Computed values

gaseous MoCl2I (name: dichloroiodomolybdenum) was studied in ωB97M-V without VV10//ωB97X-D3(BJ) (remark: not checked against measurements), where its static isotropic electronic polarizability α$_{iso}$ equals 15.8 Å³.

gaseous Ge(allyl)2 (name: bis(allyl)germanium) was studied in ωB97M-V without VV10//ωB97X-D3(BJ) (remark: not checked against measurements), where its static isotropic electronic polarizability α$_{iso}$ equals 16.3 Å³.

gaseous SnMe2Br2 (name: dibromodimethyltin) was studied in ωB97M-V without VV10//ωB97X-D3(BJ) (remark: not checked against measurements), where its static isotropic electronic polarizability α$_{iso}$ equals 16.2 Å³.

Within ωB97M-V without VV10//ωB97X-D3(BJ), gaseous NiCl2 (name: nickel dichloride) (remark: not checked against measurements) is found to have a static isotropic electronic polarizability α$_{iso}$ of 8.27 Å³.

Within ωB97M-V without VV10//ωB97X-D3(BJ), gaseous Li(O2CH) (name: (formato)lithium) (remark: not checked against measurements) is found to have a static isotropic electronic polarizability α$_{iso}$ of 3.95 Å³.

gaseous CoF2 (name: cobalt difluoride) was studied in ωB97M-V without VV10//ωB97X-D3(BJ) (remark: not checked against measurements), where its static isotropic electronic polarizability α$_{iso}$ equals 3.31 Å³.

gaseous HfCl4(OH2) (name: aquatetrachlorohafnium) was studied in ωB97M-V without VV10//ωB97X-D3(BJ) (remark: not checked against measurements), where its static isotropic electronic polarizability α$_{iso}$ equals 15.3 Å³.

gaseous SnH2(NH3) (name: amminedihydridotin) was studied in ωB97M-V without VV10//ωB97X-D3(BJ) (remark: not checked against measurements), where its static isotropic electronic polarizability α$_{iso}$ equals 9.84 Å³.

Within ωB97M-V without VV10//ωB97X-D3(BJ), gaseous IrBr(CO)3 (name: bromotricarbonyliridium) (remark: not checked against measurements) is found to have a static isotropic electronic polarizability α$_{iso}$ of 15.7 Å³.

gaseous Ru(CO)3(tBu-dad) (name: tricarbonyl(1,4-di-tert-butyl-1,4-diazabutadiene)ruthenium) was studied in ωB97M-V without VV10//ωB97X-D3(BJ) (remark: not checked against measurements), where its static isotropic electronic polarizability α$_{iso}$ equals 34.9 Å³.

Within ωB97M-V without VV10//ωB97X-D3(BJ), gaseous In(OiPr)2 (name: diisopropoxoindium) (remark: not checked against measurements) is found to have a static isotropic electronic polarizability α$_{iso}$ of 19.8 Å³.

gaseous TiCpMe3 (name: (cyclopentadienyl)trimethyltitanium) was studied in ωB97M-V without VV10//ωB97X-D3(BJ) (remark: not checked against measurements), where its static isotropic electronic polarizability α$_{iso}$ equals 19.5 Å³.

gaseous Ru(allyl)I(CO)2 (name: (allyl)dicarbonyliodoruthenium) was studied in ωB97M-V without VV10//ωB97X-D3(BJ) (remark: not checked against measurements), where its static isotropic electronic polarizability α$_{iso}$ equals 20.7 Å³.

Within ωB97M-V without VV10//ωB97X-D3(BJ), gaseous Hf(OMe)3(SMe) (name: (methanethiolato)trimethoxohafnium) (remark: not checked against measurements) is found to have a static isotropic electronic polarizability α$_{iso}$ of 19.2 Å³.

gaseous [Al(NMe2)3]2 (name: tris(dimethylamido)aluminium dimer) was studied in ωB97M-V without VV10//ωB97X-D3(BJ) (remark: not checked against measurements), where its static isotropic electronic polarizability α$_{iso}$ equals 36.0 Å³.

Within ωB97M-V without VV10//ωB97X-D3(BJ), gaseous PO2Br (name: bromodioxophosphorus) (remark: not checked against measurements) is found to have a static isotropic electronic polarizability α$_{iso}$ of 7.14 Å³.